DFT results

ωB97M-V (PySCF) predicts that the insertion SnHF + H₃Si–AsH₂ → H₃Si–SnHF–AsH₂ has an insertion barrier ΔE‡ of 89.03 kJ/mol.

LDA (CP2K, on a learned potential's structure) predicts that a Σ19(331) grain boundary in Cu with O in hole 1 has an area-specific resistance (ASR) of 0.763 fΩ m².